Calculated properties

Task: estimate the result of a mean-field microkinetic model on optB88-vdW//rev-vdW-DF2 (worse than guessing on published processes) for thermally activated (plasma-free) ALD of Ni$_2$Al$_3$ on Ni$_2$Al$_3$(10$\bar{1}$1) with Al termination, exposures in the order NiCl$_2$, Al(CH$_3$)$_2$Cl, H$_2$ (doses: 10 Pa for 2 s then 100 Pa for 10 s then 100 Pa for 10 s, with 5 s purges) (remark: this model missed its lab check; growth may be false or begin too cold, as the functionals may put it too far downhill; growth from the precursor alone may be false; self-limited growth, with solid C favoured; the amount may depend on the film's assumed reach; growth that counts as self-limited may still rise with the dose).
Answer: net growth per cycle (GPC) of Al at 300 °C 6.4 atoms/nm², net growth per cycle (GPC) of Ni at 300 °C 5.8 atoms/nm², net growth per cycle (GPC) of Al at 400 °C 32 atoms/nm² and net growth per cycle (GPC) of Ni at 400 °C 21 atoms/nm²